DFT results

Calculations on a C atom (in C10H14IrO4; bonded to H and 2 C; one of 2 alike) of the adsorbed product of the step N-H* + Ir(acac)3 → N-Ir(acac)2* + Hacac on β-Si3N4(0001) slab terminated by 6.0 NH2 and 6.0 NH per square nanometer of surface (adsorbed at an areal density of 0.67/nm²) with r2SCAN ΔSCF on r2SCAN+rVV10 geometries (remark: not checked against measurements; the product may have lower forms) yield an initial-state part of the C 1s shift (relative to C bonded to H and 2 C in gaseous Ir(acac)3) of 0.08 eV.

With HISS, we obtain for a stack of HfO2/SiO2 on Si(110) (interface 3, the second interface of SiO2 with HfO2) (remark: one small model of the interface; the same calculation in HSE06 missed its lab check) a valence-band-edge difference, amorphous SiO2 minus amorphous HfO2 of -0.76 eV and a ΔE_C = E_C(a-HfO2) − E_C(a-SiO2) of -1.43 eV.

Calculations on the aqueous conversion of [WO2(C2H4O2)2(OH)2] (distorted octahedral, singlet, ligand bound by 2 carboxyl O, protonated at carboxyl O ×2) to [WO2(C2H3O2)(C2H4O2)(OH)] (octahedral, singlet, ligand bound by 3 carboxyl O, protonated at carboxyl O) (balanced by liquid water; ligand, in any protonation state: acetate) with LC-ωPBE-D3(BJ)/SMD//B3LYP-D4 with no outer waters (remark: not checked against measurements) yield a change in standard Gibbs free energy at 25 °C of 3.3 kJ/mol.

With r2SCAN ΔSCF on r2SCAN+rVV10 geometries, we obtain for an O atom (bonded to C and Al; accepting an H bond from O) of intact adsorbed AlMe2(OiPr) on OH/H-terminated Si(100)-(2×1) (one of each per dimer, all OH on the same side of the dimer row) (adsorbed at an areal density of 0.85/nm²) (remark: not checked against measurements) a ΔBE(O 1s) vs. O bonded to C and Al in AlMe2(OiPr)(g) of -1.44 eV, an initial-state part of the O 1s shift (relative to O bonded to C and Al in gaseous AlMe2(OiPr)) of -0.06 eV and a final-state (screening) part of the O 1s shift (relative to O bonded to C and Al in gaseous AlMe2(OiPr)) of -1.38 eV.

Calculations on an ordered monolayer of the thiol C11H22S (R-SH → RS* + H*, R = undec-10-enyl, H* on a surface anion) on adsorbate-free Cu2O(111) with r2SCAN+rVV10 on rev-vdW-DF2 geometries (remark: this kind of calculation missed its lab check; a non-stoichiometric surface may be more stable; at one density or more, the molecules pull a cation off the surface, and may etch it; at one density or more, includes a rearrangement of the surface) yield a packing density with the lower energy per molecule (3.23 vs. 4.84) of 3.23 molecules/nm².

With r2SCAN+rVV10//rev-vdW-DF2, we obtain for PF3 on O-precovered Mo(110) (6.8 O/nm²) (1.75 nm² surface supercell) (remark: the same calculation in rev-vdW-DF2 missed its lab check on clean surfaces) an adsorbate binding energy (negative = attractive) of -1.75 eV.

Calculations on MoCl5 adsorbed on a full inhibitor layer of ethanol (bound by EtOH + OH* → C2H5O* + H2O; 5.4 per nm²), less one molecule per cell, on a-Al2O3 slab with 7.2 surface OH per nm² (1.11 nm² surface unit cell) with optB88-vdW//r2SCAN+rVV10 (remark: not checked against measurements; one patch of a glass that a learned potential made; the slab has a lower form) yield an adsorption energy for molecular (undissociated) adsorption, negative if favourable of -1.10 eV.

With HSE06 hybrid DFT, we obtain for a Si vacancy near the interface of SiO2 on the polar faces of 4H-SiC (1.3 Å into the 4H-SiC from interface 2, the C face, (000-1), of 4H-SiC against SiO2, at a site bonded to 4 C) (remark: one site in one model; a metastable level; the defect moves or rebonds away from this site; this method missed its lab check; includes rebonding) an optical transition level for charge -1 → 0 above E_V of 4H-SiC of 1.86 eV, a lattice relaxation energy following the vertical -1 → 0 transition of 0.62 eV and a mass-weighted atomic displacement on charge capture or emission, ΔQ (0/-1) of 7.7 amu^½ Å.

With r2SCAN meta-GGA, we obtain for oxygen-site nitrogen (N_O) in anatase (TiO2) (ground-state configuration in each charge state) (remark: not checked against measurements) a lowest principal value of the elastic dipole tensor for q = -1, E_F = E_VBM (positive = expansive) of 0.3 eV, an elastic dipole tensor, middle principal component, q = -1, E_F at VBM, positive if the defect expands the lattice of 2.5 eV and a most positive principal value of the elastic dipole tensor for charge state -1, Fermi level pinned at the VBM (positive for an expansive defect) of 6.1 eV.

With r2SCAN meta-GGA, we obtain for an H atom (neighbours Zn at 1.63 Å (which has 3 O), Zn at 1.98 Å (4 O); nearest O at 2.72 and 2.72 Å) at interstitial H (charge -1; as H on metal; nearest metals Zn at 1.6 Å, Zn at 2.0 Å, Zn at 2.5 Å, Zn at 2.7 Å and Zn at 3.1 Å) in amorphous oxide with a metal composition of In:Ga:Zn = 1:1:4 (remark: such values missed their lab check, which had only other elements; a learned potential made the glass; usually not the lowest form at this charge) a ²H C_Q of 0.053 MHz and a η (EFG) of 0.30.

Calculations on an O vacancy holding one H (charge 0; as H on metal; the missing O was bonded to 1 In, 1 Ga and 2 Zn; nearest metals Ga at 1.9 Å, Zn at 2.4 Å, Zn at 2.5 Å, In at 2.9 Å and Ga at 3.4 Å) in a-InGaZnO4 model prepared by cooling at 270 K/ps with LAK on r2SCAN geometries (remark: not checked against measurements; a learned potential made the glass; this form is never the stable one in HSE06) yield a standard deviation of the full EPR spectrum due to In, Ga and H hyperfine splittings of 680.1 mT, a residual In, Ga and H hyperfine-induced ESR width without the dominant nucleus (SD of the full spectrum about its centre) of 8.2 mT and an unpaired-spin participation ratio relative to the cell size (about 170 atoms) of 0.028.

Calculations on the gas-phase dissociative ionization e⁻ + LaMeCl2 → LaCl2⁺ + CH3 + 2 e⁻ with r2SCAN-D4//ωB97X-D3(BJ) (remark: not checked against measurements) yield a 0 K thermochemical threshold energy of 8.50 eV.

Calculations on a Zn atom (neighbours O at 1.90, 1.90, 2.04 and 2.22 Å; nearest metal Zn at 2.88 Å; 2.04 Å from the defect) at an O vacancy (charge +2; the missing O was bonded to 1 In and 3 Zn; nearest metals Zn at 2.0 Å, In at 2.3 Å, Zn at 2.4 Å, Zn at 2.5 Å and In at 3.6 Å) in amorphous In-Ga-Zn oxide (In:Ga:Zn = 5:1:6) with r2SCAN meta-GGA (remark: not checked against measurements; a learned potential made the glass; without the cell's charged background, about 0.2 eV higher per unit of positive charge; with the core hole its sign may differ) yield an initial-state Zn 1s binding energy relative to the average for zinc in the defect-free film of 0.83 eV and a Zn 1s binding energy shift in the initial-state approximation, relative to the same atom without the defect of 1.17 eV.

With PBE0-D3(BJ)//ωB97X-D3(BJ), we obtain for the gas-phase dissociation SiF2(SMe) → SiF(SMe) + F (remark: not checked against measurements) a ΔE_diss(0 K) of 4.62 eV.

With PW6B95-D3(BJ)//ωB97X-D3(BJ) (ωB97X-V for some structures), we obtain for the gas-phase oxygen transfer Ru(PhEt) + N2O → RuO(PhEt) + N2 (PhEt: ethylbenzene) (remark: the same calculation in ωB97M-V missed its lab check on transition metals' reaction enthalpies) an enthalpy of reaction at 298 K of -321.8 kJ/mol.

Calculations on an H atom (neighbours Ga at 2.02 Å (which has 4 O); nearest O at 1.88 and 2.27 Å) with the most spin in its sphere at interstitial H (charge 0; as H on metal; nearest metals Ga at 2.0 Å, Ga at 2.4 Å, Ga at 2.9 Å, Ga at 3.0 Å and Ga at 3.0 Å) in a-GaZnO (Ga:Zn = 5:1) with LAK on r2SCAN geometries (remark: a learned potential made the glass; this form is never the stable one in HSE06) yield a s-like net spin within the atom's PAW radius of 0.301 electrons.

Calculations on tetragonal (P42/nmc) Hf0.5Zr0.5O2 with Gd on 6.25% of the cation sites and compensating vacancies on 1.56% of the O sites (clamped to the polar phase's (001) plane at -2% biaxial strain, in its own lowest orientation, one quasi-random Hf15Zr15Gd2O63 cell) with r2SCAN+rVV10 (remark: this method missed its lab check) yield an energy difference from the polar Pca2_1 film, E − E_film(Pca2_1) of 8.2 meV per formula unit.

Calculations on Nb in Im-3m (under [100] uniaxial tensile stress) with r2SCAN meta-GGA (remark: past the first instability in r2SCAN) yield an interatomic distance for the most elongated Nb–Nb neighbor pair under 7.5% tensile strain of 3.551 Å, an interatomic distance for the most elongated Nb–Nb neighbor pair under 10% tensile strain of 3.634 Å, an interatomic distance for the most elongated Nb–Nb neighbor pair under 12.5% tensile strain of 3.716 Å, an interatomic distance for the most elongated Nb–Nb neighbor pair under 15% tensile strain of 3.799 Å, an interatomic distance for the most elongated Nb–Nb neighbor pair under 17.5% tensile strain of 3.881 Å and an interatomic distance for the most elongated Nb–Nb neighbor pair under 18.8% tensile strain of 3.923 Å.

Calculations on a Zn atom (bonded to 4 O; 2.50 Å from the defect) at interstitial H (charge +1; as a hydroxyl; nearest metals Ga at 2.5 Å, Zn at 2.5 Å, In at 3.0 Å, Ga at 3.4 Å and In at 3.4 Å) in amorphous oxide with a metal composition of In:Ga:Zn = 1:4:1 with HSE06 on r2SCAN geometries (remark: such values missed their lab check; a learned potential made the glass) yield a ⁶⁷Zn quadrupole coupling constant (C_Q) of 23.0 MHz.

With r2SCAN+rVV10, we obtain for w-AlN:In with In at 8.33% of cation sites ((0001) thin film under -2% biaxial strain, one quasirandom Al44In4N48 supercell) a ρ of 3.846 g cm⁻³, an effective polar phonon frequency for E ⊥ c of 686 cm-1 and an effective polar phonon frequency along the c axis of 630 cm-1.

Calculations on interstitial C in RhAl in Pm-3m (most stable site, C next to 2 Al and 4 Rh, C taken from diamond) with r2SCAN+rVV10 on rescaled r2SCAN geometries (remark: not checked against measurements) yield a solution energy without ZPE correction of 4.55 eV.

With r2SCAN meta-GGA, we obtain for phosphorus on a lattice site (P_Al) in Al in Fm-3m (remark: not checked against measurements) a ΔE_f relative to the most stable P site of 0.00 eV.

With r2SCAN+rVV10, we obtain for (cyclopentadienyl)tris(dimethylamido)hafnium adsorbed on a full inhibitor layer of 2,2,6,6-tetramethyl-3,5-heptanedione (enol) (bound by Hthd → C11H19O2* + ½ H2; 1.3 per nm²), less one molecule per cell, on bare W(110) surface (1.48 nm² surface unit cell) (remark: not checked against measurements) an adsorption energy for molecular (undissociated) adsorption, negative if favourable of -2.82 eV.

With r2SCAN+rVV10//rev-vdW-DF2, we obtain for Al(N(CH3)2)(Me-amd) adsorbed on Al/Sc-terminated Al3Sc(111) (Me-amd: N,N'-dimethylacetamidinate) (remark: the same calculation in rev-vdW-DF2 missed its lab check) a ΔE_form (ref. Al(s), CH4(g), NH3(g), H2(g)) of 4.11 eV.